pristine tungsten (110) substrate, Co atom (in C11H10Co2O5; bonded to 4 C and Co, and to 2 W of the surface) of the adsorbed product of the step CCTBA → CO* + C11H10Co2O5* (CCTBA dissociates at its Co-C bond), adsorption density 0.88 nm⁻² by r2SCAN+rVV10 (remark: the product may have lower forms) -> min. Co-C bond distance 1.90 Å, distance from Co to its farthest bonded C neighbor 1.94 Å, bond length d(Co-Co) 2.52 Å, shortest Co–W bond length to the surface 2.42 Å, maximum Co–W bond distance to the substrate 2.68 Å, vertical position with respect to the top non-H surface atom prior to adsorption 1.9 Å
bare Al(111), Co atom (in C5H5Co; bonded to 5 C, and to 4 Al of the surface) of the adsorbed product of the step Co(C5H5)(CO)* → Co(C5H5)* + CO* (earlier: CoCp(CO)2 dissociates at its bond to CO), coverage 0.91 per nm² by r2SCAN+rVV10 (remark: the product may have lower forms) -> min. Co-C bond distance 2.07 Å, distance from Co to its farthest bonded C neighbor 2.09 Å, shortest Co–Al bond length to the surface 2.27 Å, maximum Co–Al bond distance to the substrate 2.61 Å, vertical position with respect to the top non-H surface atom prior to adsorption 1.5 Å